Calculated properties

compound & symmetry & case & functional & remark & result \\
\hline
zinc-blende SiC & - & substitutional magnesium on the silicon site, net spin 3 μB at charge +1 and 2 μB at charge 0 & HSE06 + one-dimensional multiphonon theory & from an extrapolated curve; other routes probably dominate; such values missed their lab check badly, and real capture can be far faster & direct non-radiative multiphonon capture cross-section for electrons at 300 K, defect initially in charge state +1 6.3e-23 cm²; direct non-radiative multiphonon capture cross-section for electrons at 150 K, defect initially in charge state +1 5.1e-23 cm²; direct non-radiative multiphonon capture cross-section for electrons at 450 K, defect initially in charge state +1 1.6e-22 cm²; direct multiphonon electron capture coefficient at 300 K for the defect in charge state +1 1.3e-15 cm³/s; local Arrhenius activation energy of the electron-capture cross-section σn at about 300 K, trap charge +1 before capture 0.04 eV \\
bixbyite In2O3 & Ia-3 & Tc on In's site, on the In site with 6 O neighbours at a mean 2.19 Å, net spin 2 μB at charge +2 and 3 μB at charge +1, in a metastable form at charge +1 & DD-r²SCAN & - & ε(2+/+) − Ev 1.88 eV; Ec − ε(2+/+) 1.63 eV \\
amorphous indium gallium zinc oxide with an atomic ratio of In:Ga:Zn = 1:4:1 & - & Ga atom (bonded to 4 O at 1.84 to 1.90 Å), defect-free, quenched sample 6 & r²SCAN with semicore states & such values missed their lab check; a learned potential made the glass & C_Q (e²qQ/h) of ⁷¹Ga -20.9 MHz \\
ordered Hf0.5Zr0.5O2 & Pc, No. 7 & substitutional tungsten on the hafnium site next to substitutional fluorine on the oxygen site, polar orthorhombic phase, Hf and Zr in alternate (001) planes, charge 0, spin 3/2, on the O site with 2 Hf and 1 Zr at a mean 2.11 Å, about C1 symmetry, nucleus: W with 5 O at 2.04 to 2.16 Å and 1 F at 2.20 Å, part of the defect and with the most spin & PBEsol on HSE06 geometries & - & Voronoi spin population of the atom 1.997 electrons \\
amorphous indium gallium zinc oxide with an atomic ratio of In:Ga:Zn = 2:3:1 & - & In atom (bonded to 5 O and 1 H; to 6 O without the defect; 1.92 Å from the defect) at interstitial H (charge -1; as H on metal; nearest metals In at 1.9 Å, In at 1.9 Å, In at 2.8 Å, Ga at 3.0 Å and Ga at 3.1 Å) & HSE06 on r²SCAN geometries & such values missed their lab check, which had only other elements; a learned potential made the glass; usually not the lowest form at this charge; includes a lasting rearrangement of the glass & ¹¹⁵In C_Q 264 MHz \\
reaction Me-amd* → CH3CNCH3* + CH3N* on Al/Cu-terminated θ-CuAl2(101) & - & Me-amd: N,N'-dimethylacetamidinate & rev-vdW-DF2 & this method missed its lab check & energy barrier for the surface reaction from the adsorbed initial state 1.09 eV \\
amorphous indium gallium zinc oxide with an atomic ratio of In:Ga:Zn = 3:2:1 & - & O atom (bonded to 2 In and 2 Ga; 3.50 Å from the defect) at interstitial H (charge -1; as H on metal; nearest metals In at 1.8 Å, In at 1.9 Å, Zn at 3.0 Å, In at 3.2 Å and Ga at 3.2 Å) & LAK on r²SCAN geometries & such values missed their lab check; a learned potential made the glass; usually not the lowest form at this charge; includes a lasting rearrangement of the glass & nuclear quadrupole coupling constant C_Q of ¹⁷O 4.80 MHz \\
initially clean m-ZrO2(001) with 2.8 HF/nm² adsorbed (rearranged structure) & - & 1.07 nm² cell & RPBE//r²SCAN+rVV10 & a rebuilt layer, which a real surface needn't reach & vacuum-level shift ΔE_vac from the unmodified surface, with the slab-interior potential as reference -0.34 eV \\
interstitial H near the interface of SiO2 on the polar faces of Al0.25Ga0.75N & - & 3.4 Å into the Al0.25Ga0.75N from interface 1, the metal face, (0001), of Al0.25Ga0.75N against SiO2, bonded to 1 N at charge +1, bonded to 2 Al + 1 Ga at charge -1 & HSE & one site in one model; its depth differs with its charge & spin-only total magnetic moment of the supercell, charge state +1 0.00 Bohr magnetons; nearest-neighbor distance of the H atom, to N, charge state +1 1.014 angstrom; q_IAO(H), charge state +1 0.25 e \\
thermal ALD of Ni2Al3 on Al-terminated Ni2Al3(10-11) using Ni(iPr-dad)2 followed by Al(C2H5)3 & - & doses: 10 Pa for 2 s then 100 Pa for 10 s, with 5 s purges, iPr-dad: 1,4-diisopropyl-1,4-diazabutadiene & a mean-field microkinetic model on RPBE//rev-vdW-DF2 (worse than guessing on published processes) & this model missed its lab check; the precursor already loosens a ligand as it lands; the model has no sink for the precursor's carbon, so any that stays limits growth; no growth of Ni2Al3; that may be false, as this functional puts deposition too far uphill & net Al deposition per ALD cycle at 100 °C 0.0073 atoms/nm²; net Ni deposition per ALD cycle at 100 °C 0.00 atoms/nm² \\
a-InGaZnO4 & - & In atom (neighbours O at 2.04, 2.13, 2.13, 2.16, 2.28 and 2.65 Å; nearest metal Ga at 2.93 Å; 6.49 Å from the defect) at an O vacancy holding one H (charge 0; as H on metal; the missing O was bonded to 3 In and 1 Zn; nearest metals Zn at 1.8 Å, In at 2.2 Å, In at 2.4 Å, In at 2.6 Å and Zn at 3.0 Å) & r²SCAN & not checked against measurements; a learned potential made the glass; it may ionize in a larger cell; this method's Ga and In couplings were 30 to 70% too small in two measured radicals; the isotropic part lacks core polarization; this form is never the stable one in HSE06 & isotropic ¹¹⁵In HFCC 71.7 MHz; smallest-magnitude principal value of the ¹¹⁵In hyperfine tensor 70.4 MHz; ¹¹⁵In HFCC (intermediate-magnitude principal component) 70.8 MHz; principal ¹¹⁵In hyperfine coupling constant of greatest magnitude 73.9 MHz \\
isolated Pt adatom at the A step of stepped Al(111) (square microfacet) & - & - & r²SCAN+rVV10 & the adatom is metastable, as it's lower once it enters or rearranges the surface & closest Al contact distance at the base of the step 2.40 angstrom; size of the Hirshfeld local spin moment at the step foot 0.00 Bohr magnetons \\